the reactant complex of the gas-phase protolysis In(CH3)3 + H2O2 → In(CH3)2(OOH) + CH4 (singlet) was studied in r2SCAN-D4//ωB97X-D3(BJ) (remark: not checked against measurements), where its relative enthalpy ΔH at 298 K (isolated reactants taken as zero) equals -41.0 kJ mol⁻¹.

Within PBE0-D3(BJ)//ωB97X-D3(BJ), the reactant complex of the gas-phase ligand exchange NbHCl4 + AlH3 → NbH2Cl3 + AlH2Cl (singlet) (remark: not checked against measurements) is found to have a relative enthalpy ΔH at 298 K (isolated reactants taken as zero) of -111.4 kJ mol⁻¹.